Simulation summary

Formula, Space group, Case, Functional, Result
Zr2ScMg, Pmm2, "neutral zirconium vacancy (next to 2 Mg, 4 Sc and 6 Zr), periodic cell with 32 atoms", HSE06, density of electronic states g(E) within roughly 0.4 eV on either side of the Fermi level 0.839 states/eV per atom
In6Au4Ba, P-6m2, "neutral gold vacancy (8-fold site), periodic cell with 33 atoms", PBEsol, density of electronic states g(E) within roughly 0.4 eV on either side of the Fermi level 0.375 states/eV per atom
InSr2, P31m, "silver dopant on an indium site (6-fold site), 1 out of 9", r2SCAN+D3(BJ)-ATM, ΔE_sub 0.75 eV
NiCoFe6, R-3m, "neutral antisite nickel on the iron sublattice (next to 3 Co, 4 Fe and 1 Ni), pure-element reservoirs, 32-atom supercell", r2SCAN, defect formation enthalpy ΔH_f 0.47 eV